Simulation summary

compound; symmetry; system; method; remark; result
orthorhombic MnCoPd2(110) slab; Pmmm, orthorhombic; 4.4-Å-thick slab; PBE; -; vacuum work function 4.71 eV
beta-GaAlO3(001) slab; -; 22.2-Å-thick slab; PBEsol; -; CBM depth below vacuum 4.76 eV
WMoO6; P4cc; N substituting for O (next to 1 W), 1 in 24; r2SCAN; -; "total magnetic moment per cell 1 μB; maximum atom-resolved spin moment 0.538 μB"
triclinic SnPbGe2F8; P1, triclinic; -; rVV10; doubtful: the cell and its end members may not have kept one structure; alloy formation enthalpy from the P21 parent compounds SnGeF4 and PbGeF4 1.368 meV/atom
rhombohedral ordered Cd0.5Zn0.5Se; R3m, rhombohedral; -; PET-OMat-S (machine-learned potential); -; heat of formation -0.64 eV/atom
rhombohedral InGaS3(11-20) slab; R3c, rhombohedral; 12.9-Å-thick slab; HSE06; -; CBM depth below vacuum 4.55 eV
alpha-MnTe; P63/mmc; (10-10) surface, 3.7 Å film; PET-OMat-S (machine-learned potential); not the ground state; surface energy 0.44 J/m^2
B4 zinc monoxide(10-10) slab; -; 5.6-Å-thick slab; PBEsol; -; "average distance from each atom to its closest neighbor 1.877 angstrom; vertical distance between the film's topmost and bottommost nuclei 3.826 angstrom; shortest interatomic distance 1.855 angstrom"